With DFT-PBEsol, we obtain for CsO3Cl(100) in Pmn21 (slab thickness = 9.8 Å) an electron affinity of 1.06 eV.

Calculations on the (010) surface of SiO2 in Cc (4.4 Å film) with HSE06@PBE yield an electron affinity of 2.34 eV. In experiments on SiO2 (amorphous), the electron affinity is 0.9 eV (300 K, approximate).

Calculations on BaNCSCl(010) in P21/m (slab thickness = 6.9 Å) with RPBE yield an electron affinity of 1.52 eV.

Calculations on AlBN2(11-20) in R3m (slab thickness = 4.3 Å) with HSE06@PBE yield an electron affinity of 3.31 eV.